Calculated properties

When Bi2Ga4O8(O2) (P21212) is calculated with r2SCAN+rVV10, the volume is 12.6 Å3/atom.